HSE06 predicts that amorphous InGaZnO4 (quenching rate = 270 K/ps) with one O atom replaced by N (O site with initial bond lengths O–Ga = 1.87 and 1.92 Å, O–In = 2.18 Å, O–Zn = 2.22 Å) (remark: a learned potential made the glass; not checked against measurements, and a related check on crystals missed; a single hole may be bound too weakly; one site in one model; may include the glass's own relaxation) has an effective electron correlation energy (U) of -0.15 eV.
r2SCAN+rVV10//rev-vdW-DF2 predicts that an adsorbed layer of atomic iodine on MoSi2(110) (tetragonal phase, Mo/Si-terminated) (1.25 nm² surface supercell) (remark: not checked against measurements; the surface itself rearranges) has an integral formation energy per adsorbate at 8.0 nm⁻², referred to gaseous I2 of -1.30 eV.
HSE06 on r2SCAN geometries predicts that an O atom (bonded to 2 In and 1 Ga at 1.85 to 2.18 Å) in amorphous phase of In-Ga-Zn-O with 10:1:1 cation stoichiometry (pristine, quenched model 2) (remark: such values missed their lab check; a learned potential made the glass) has a ¹⁷O C_Q of 2.77 MHz.
rev-vdW-DF2//r2SCAN+rVV10 gives the reaction 1/2 N2(g) → N(surface) on nickel (100) surface, bare before adsorption, with 16.7 × 10¹⁴ N atoms/cm² adsorbed (surface unit cell of 0.96 nm²) (remark: r2SCAN+rVV10 missed its lab check; a rebuilt layer, which a real surface needn't reach; its electronic state is in doubt) an average ΔE of reaction over the coverage range from zero to the present coverage of -0.36 eV and a mean differential reaction energy over the coverage step from 12.5 per nm² to this coverage of 0.11 eV.
HSE06 predicts that an O vacancy near the interface of Al2O3 on Ge(001) (1.4 Å into the amorphous Al2O3 from interface 1, the upper (001) face of Ge against Al2O3, at a site bonded to 1 Al + 1 Ge) (remark: one site in one model; includes a wider rearrangement of the stack; not converged with the cell's size; a lower structure may be missing; this method missed its lab check) has a +2/0 trap level above the germanium valence band edge of 0.03 eV, a separation of the Ge conduction-band bottom from the +2/0 charge-state transition level, E_CBM − ε of 0.64 eV, a trap energy ET − EV for the +2/0 transition, with respect to the a-Al2O3 valence band of 2.31 eV and an E_CBM(a-Al2O3) − ε(+2/0) of 3.13 eV.
DD-r2SCAN gives substitutional yttrium on the hafnium site in ordered Hf0.5Zr0.5O2 (Pc, no. 7) (spin-polarized, total moment 2 μB at charge state +1 and 1 μB at charge state 0, not the lowest-energy structure but a metastable one at charge state 0) (remark: the same atoms are lower as another defect) a ΔQ in the one-dimensional configuration coordinate diagram (+1/0) of 3.28 amu^½ Å and a peak atomic displacement for the +1/0 charge-state pair of 0.15 Å.
r2SCAN+rVV10 gives the polar o-phase of Hf0.5Zr0.5O2 (Pca2₁) ((101) growth plane, +1% biaxial strain, disorder represented by a single quasi-random Hf16Zr16O64 supercell) a Bader charge of Hf (average) of 2.73 e, a Bader charge of Zr (average) of 2.69 e and a Bader charge of O (average) of -1.36 e.
ωB97X-D3(BJ) predicts that gaseous Ir(PH3)⁻ (triplet, anion of: (phosphine)iridium) (remark: a ground state's spin is unsure) has a zero-point vibrational energy (ZPVE) of 0.715 eV, a lowest harmonic vibrational frequency of 438 cm-1 and a largest harmonic wavenumber of 2311 cm-1.
r2SCAN+rVV10 gives the reaction Ru(chd)(CO)2* + H2 → Ru(chd)(CO)(H2)* + CO (with the co-reactant's H-H bond parted) on amorphous SiO2 with 4.1 OH per nm², carrying the product of Ru(chd)(CO)3 → Ru(chd)(CO)2* + CO (1.45 nm² surface unit cell) (remark: one patch of a glass that a learned potential made; the precursor's own reaction is doubtful; the slab has a lower form) a Bader charge of the reacting Ru atom at the transition state of 0.74 e and a Bader charge of the reacting C atom at the transition state of 1.13 e.
HSE06 ΔSCF on r2SCAN+rVV10 geometries gives a surface Hf atom (bonded to 4 F and O, and to C of the adsorbate; 0.2 Å below the adsorbate-free surface's top heavy atom) beside reacted InMe3 (split into C2H6In (on F) and CH3 (on Hf)) on fluorinated (-111) surface of monoclinic HfO2 with 18.3 F atoms per nm² (adsorbed at a surface density of 0.76 × 10¹⁴ per cm²) (remark: its lab check passed, but had no case like this; the surface is metastable, as it has a lower form; other products may be lower; less sure for a transition metal in a compound) a Hf 4f7/2 core-level shift with respect to the substrate line of 0.57 eV.
ωB97X-D3(BJ) gives the transition state of the gas-phase protolysis MoF6 + CH3OH → Mo(CH3O)F5 + HF (singlet path) a bond-forming H···F distance of 1.08 Å and a Mayer bond order of the forming H-F bond of 0.59.
PBE0-D3(BJ) on r2SCAN+rVV10 geometries gives one H2O molecule in amorphous Al2O3 (at one cell's lowest site, centred 1.59 Å from the nearest atom of the undisturbed glass, closest contact H to O 1.64 Å) (remark: not checked against measurements; a learned potential made the glass; bonds of the glass change; for the intact gas, which may also react with the glass) a gas insertion energy E_ins (w.r.t. the free gas, negative for binding) of -1.18 eV.
r2SCAN ΔSCF on r2SCAN+rVV10 geometries predicts that a C atom (bonded to 3 F and C) of intact adsorbed CF3COOH on Mo(110) with half a monolayer of O adsorbed at three-fold hollows in a (2×1) pattern (adsorbed at a surface density of 0.89 × 10¹⁴ per cm²) (remark: its lab check passed, but had no case like this; at best metastable, as a reacted form is lower) has a C 1s binding energy (referenced to the Fermi level, calibrated to one measured line) of 292.36 eV.
ωB97M(2)//PBE0-D3(BJ) predicts that the gas-phase reaction Ir(C5Me5)(CO)2 + H2 → IrH(CO)2 + C5Me5H (remark: not checked against measurements; the saddle lies below the separated products; oxidative addition wasn't searched) has a one-step activation enthalpy at 298 K relative to the separated reactants of 172.1 kJ/mol.
B2GP-PLYP-D3(BJ)//ωB97X-D3(BJ) predicts that the gas-phase dissociative ionization e⁻ + SiH3Cl → SiH3⁺ + Cl + 2 e⁻ (remark: not checked against measurements) has a 0 K thermochemical limit for the reaction of 12.59 eV.
PBEsol predicts that tetragonal (P42/nmc) ZrO2 with Sn on 37.5% of the cation sites (stress-free, one quasi-random Zr20Sn12O64 cell) (remark: the same calculation in r2SCAN+rVV10 missed its lab check; the monoclinic phase is strongly distorted) has a ΔE relative to the monoclinic phase of 45.6 meV per formula unit.
ωB97M-V//r2SCAN+rVV10 gives the reaction Mg(acnac)* + Hacnac(g) → Mg(acnac)2* + H* (on O) (acnac = 4-iminopent-2-en-2-olate) at a top Mg atom (originally bonded to 5 O) on bare MgO(100) surface (surface unit cell of 1.41 nm²) (remark: not checked against measurements) a reaction energy of the ligand uptake step of -1.37 eV.
binary-encounter-Bethe (BEB) theory on Hartree-Fock orbitals with an ωB97M-V threshold predicts that gaseous Co(C2Me2)(CO)(NO) (name: (2-butyne)(carbonyl)(nitrosyl)cobalt) (remark: not checked against measurements; its ionization threshold is unsure; Hartree-Fock's electronic state may differ from DFT's; spin-contaminated) has a peak total electron-impact ionisation cross-section of 16.7 Å² and an electron ionization (EI) cross-section peak energy of 91 eV.
transition-state theory on rev-vdW-DF2//r2SCAN+rVV10 gives dicarbonyl(cyclopentadienyl)(ethyl)ruthenium adsorbed on a full inhibitor layer of acetylacetone (enol) (bound by Hacac → C5H7O2* + ½ H2; 2.5 per nm²) on clean Ru(0001) (lateral cell area 1.57 nm², under 10 Pa of gas) (remark: not checked against measurements; with estimated vibrations) a log10 θeq of the intact molecule at 250 °C, neglecting reactions of -8.2.
HSE06 on r2SCAN geometries gives an In atom (bonded to 5 O; 3.67 Å from the defect) at an O vacancy (charge +2; the missing O was bonded to 4 In; nearest metals In at 2.2 Å, In at 2.5 Å, In at 2.9 Å, In at 3.0 Å and In at 3.6 Å) in amorphous In2O3 (remark: such values missed their lab check, which had only other elements; a learned potential made the glass) a quadrupole coupling constant C_Q of ¹¹⁵In of -147 MHz.
ωB97M-V//ωB97X-D3(BJ) gives the gas-phase dissociation PCl2(NEtMe)⁺ → PCl(NEtMe)⁺ + Cl (remark: not checked against measurements; the ion is at best metastable) a dissociation energy (T = 0 K) of 1.48 eV.
HSE06 predicts that Sn on Y's site in YAl3N4 (Cm) (an ordered alloy) has a r_min(Sn–N), charge state q = +1 of 2.00 Å and a Sn displacement from the ideal lattice site, charge state +1 of 0.04 Å.
RPBE//rev-vdW-DF2 predicts that the reaction SiBrCH3* → SiCH3* + Br* on Si-terminated TiSi(210) (axes b < c < a) has an activation barrier relative to the adsorbed reactant of 0.37 eV.
r2SCAN+rVV10//rev-vdW-DF2 gives COH* → OH* + C* on Al-terminated RuAl(100) (remark: not checked against measurements) a ΔE of reaction with adsorbates at infinite separation of -1.43 eV.
PBE0-D3(BJ)/SMD//B3LYP-D4 predicts that Si–H bond scission by HF(aq) in the Si(GeH3)2F–H cluster model of SiGe (microsolvated by 3 extra waters, 1 mol/L etchant, associative route) (remark: this method missed its lab check) has a Gibbs free energy barrier at 25 °C (largest rise from the reactants or any preceding minimum) of 58.6 kJ/mol and a per-bond log10 TST rate (rate in s⁻¹) for 1 M etchant at T = 25 °C of 2.5.
DLPNO-CCSD(T)/CBS//B3LYP-D4 plus ωB97M-V/SMD solvation predicts that HF + SiF2(OH)(NHSiH3) → SiH3(NH2) + SiF3(OH) (in water) (1 M in pure H2O, no dissociation, no explicit solvent waters) (remark: checked against only a few measurements; the continuum hydrates HF too weakly) has a ΔG_rxn at 25 °C of -54.6 kJ/mol.
r2SCAN on HSE06 geometries gives substitutional palladium in diamond cubic Si (charge -1, spin 1/2, about C1 symmetry, nucleus: Si with 4 Si at 2.34 to 2.36 Å, 3.88 Å from the atom with the most spin) (remark: not the lowest state that a search found; the ground state is unsure; rough, as it's sensitive to the k-mesh; the isotropic part lacks core polarization) a Fermi-contact hyperfine coupling a for silicon-29 of -28.7 MHz and an anisotropic part b of the silicon-29 hyperfine interaction (where A∥ = a + 2b) of -3.46 MHz.
LC-ωPBE-D3(BJ)/SMD//B3LYP-D4 gives the formation of Si(OSiH3)3(OS(O)2(OH)) and H2O from H2SO4 and Si(OH)(OSiH3)3 in water (1 M in pure H2O, no dissociation, no explicit solvent waters) (remark: checked against only a few measurements) a ΔG_rxn at 25 °C of 14.8 kJ/mol.
r2SCAN+rVV10 predicts that Ru(acac)3 on an unpassivated Cu(111) surface (undissociated, 0.67 molecules/nm²) has a minimum C-Cu distance between adsorbate C and surface Cu of 2.15 Å, a minimum O-Cu distance between adsorbate O and surface Cu of 1.98 Å, a largest Δr(C–C) upon adsorption of 0.097 Å, a largest Δr(Ru–O) upon adsorption of 0.067 Å and a largest Δr(C–O) upon adsorption of 0.059 Å.
harmonic transition-state theory on RPBE//rev-vdW-DF2 gives the reaction CCHCHC(C)O* → CCHCHCO* + C* on Ir(211) (remark: the barrier may be far too high, as the path may not begin at the reactant's lowest pose) a decadic logarithm of the forward rate coefficient in s⁻¹ at 200 °C of 4.0, a decadic logarithm of the forward rate coefficient in s⁻¹ at 300 °C of 5.8, a decadic logarithm of the forward rate coefficient in s⁻¹ at 400 °C of 7.0 and a common logarithm of the rate constant of the back reaction in s⁻¹ per site, at 300 °C and unit coverages of -0.4.
ωB97X-D3(BJ) gives gaseous HNMe2⁺ (doublet, cation of: dimethylamine) a zero-point vibrational energy (ZPVE) of 2.470 eV.
a collision-limit estimate on CCSD(T)//PBE0-D3(BJ) predicts that the gas-phase reaction Mo(CO)5(OH2) → Mo(CO)4(OH2) + CO (remark: not checked against measurements) has an upper bound on log10(k∞/s⁻¹) at 200 °C of 2.7, an upper bound on log10(k∞/s⁻¹) at 300 °C of 5.3 and an upper bound on log10(k∞/s⁻¹) at 400 °C of 7.1.